MgCuAs [F-43m]; r2SCAN meta-GGA; density 5.35 g/cm³; energy above competing phases 52 meV/atom; cohesive energy 3.22 eV/atom; states at Fermi level 0.02 per eV per atom
orthorhombic Sc$_{2}$Ru$_{5}$B$_{4}$ [Pbam, No. 55]; r2SCAN meta-GGA; density 8.36 g/cm³; energy above competing phases -120 meV/atom; cohesive energy 6.53 eV/atom; states at Fermi level 0.25 per eV per atom
Yb4OF6 [P42/nmc]; r2SCAN meta-GGA; density 8.31 g/cm³; energy above competing phases 12 meV/atom; cohesive energy 5.33 eV/atom; states at Fermi level 0.50 per eV per atom
orthorhombic Yb$_{3}$Sn$_{5}$ [Cmcm, No. 63]; r2SCAN meta-GGA; density 8.74 g/cm³; energy above competing phases -9 meV/atom; cohesive energy 3.39 eV/atom
trigonal Ba$_{3}$Pt$_{2}$Zn$_{2}$As$_{4}$ [P$\bar{3}$m1, No. 164]; r2SCAN meta-GGA; density 7.38 g/cm³; energy above competing phases 34 meV/atom; cohesive energy 3.87 eV/atom; states at Fermi level 0.46 per eV per atom
tetragonal ErUPt$_{6}$ [P4/mmm, No. 123]; r2SCAN+rVV10; density 19.14 g/cm³; energy above competing phases -7 meV/atom; states at Fermi level 0.54 per eV per atom
orthorhombic Sr$_{2}$Pd$_{3}$As$_{3}$ [Immm, No. 71]; r2SCAN meta-GGA; density 7.06 g/cm³; energy above competing phases -7 meV/atom; cohesive energy 4.01 eV/atom; states at Fermi level 0.30 per eV per atom
fluorite-type PtAl2 [Fm-3m]; r2SCAN meta-GGA; density 8.06 g/cm³; energy above competing phases -32 meV/atom; cohesive energy 5.26 eV/atom; states at Fermi level 0.38 per eV per atom [observed: density = 7.963 g/cm³ (X-ray)]